First-principles data

the reaction CO* → C* + O* on Ru(10-15) was studied in harmonic transition-state theory on optB88-vdW//rev-vdW-DF2 (remark: the same calculation in rev-vdW-DF2 missed its lab check on barriers), where its log10 of the rate constant of the forward reaction in s⁻¹ at 200 °C equals 3.4, its log10 of the rate constant of the forward reaction in s⁻¹ at 300 °C equals 5.0, its log10 of the rate constant of the forward reaction in s⁻¹ at 400 °C equals 6.2, its log10 of the reverse rate constant in s⁻¹ at 300 °C, per site at unit coverages equals 2.3 and its log10 of the reaction probability per gas-surface collision at 300 °C equals 0.0.
Within PBEsol ΔSCF on r²SCAN geometries, the (V_C + B_C) complex in carbon (space group Fd-3m) (charge +1, atom: B with 3 C at 1.54 Å, part of the defect) (remark: such values missed their lab check, which had only other elements; less sure, as charge may have moved towards the hole) is found to have a B 1s BE shift referenced to the boron-on-carbon defect with charge -1 of 3.08 eV.
C3H5O3⁻ in water (singlet, protonated at alcohol O; ligand, in any protonation state: L-lactate) was studied in B3LYP-D4/C-PCM with no outer waters, where its r(O–H) for the most positive H equals 0.980 Å and its E_ZPE equals 213.9 kJ/mol.
Hg3NbF6 (space group P-31m) (r2SCAN-relaxed structure) was studied in HSE06 + Boltzmann transport with a constant mean free path (remark: not checked against measurements; without dispersion, so weakly bound layers or chains may lie too far apart), where its three-axis average of the transverse orbital MR at a field-mean free path product of 100 T nm equals 0.79 %, its three-axis average of the transverse orbital MR at a field-mean free path product of 1000 T nm equals 25 %, its orbital Δρ∥/ρ0 averaged over three axes at Bℓ = 100 T·nm equals 0.098 % and its orbital Δρ∥/ρ0 averaged over three axes at Bℓ = 1000 T·nm equals 3.2 %.
wz-GaN:Ca,Ti with 16.7% Ca and 16.7% Ti as percentages of all cation sites ((0001) layer biaxially strained by -2%, one Ga32Ca8Ti8N48 quasirandom cell, no configurational averaging) was studied in PBEsol (remark: the same calculation in r2SCAN+rVV10 missed its lab check), where its εxx^∞ (x ⊥ c) equals 6.53 and its high-frequency relative permittivity ε∞ along c equals 6.79.
Within r²SCAN, the point defect Ru_Ga in gallium nitride (μ_tot(q = 0) = 3 μB, μ_tot(q = -1) = 4 μB, q = 0 in a metastable atomic configuration) (remark: a lower electronic state was found; the spin is unsure; such energies were too low in their lab check) is found to have an E_abs for electron photoemission to the conduction band from q = -1 (vertical) of 0.95 eV and a vertical luminescence energy for valence-band hole capture, initial defect charge -1 of 1.42 eV.
Within HSE06, the point defect V_B in boron nitride (space group F-43m) (charge -1, spin 1, about Cs symmetry, nucleus: B with 4 N at 1.51 to 1.60 Å, 3.04 Å from the atom with the most spin, mean of 2 alike) is found to have a boron-11 quadrupole coupling constant (QCC) of -0.73 MHz, a quadrupole asymmetry parameter of 0.45, a site spin magnetisation (Voronoi-cell integration) of -0.001 electrons, a s-projected spin magnetization within the atom's PAW sphere of -0.002 electrons and a p-projected spin magnetization within the atom's PAW sphere of -0.005 electrons.
Within transition-state theory on RPBE with PBEsol's prefactor, an adsorbed Ir monomer on Rh(111) stretched biaxially by 3% (remark: not checked against measurements; functionals disagree on its spin) is found to have a Γ_hop per path in the easiest direction at 25 °C of 500000 s⁻¹, a Γ_hop per path in the easiest direction at 100 °C of 1.2e+07 s⁻¹, a Γ_hop per path in the easiest direction at 250 °C of 4.2e+08 s⁻¹ and a Γ_hop per path in the easiest direction at 400 °C of 3.1e+09 s⁻¹.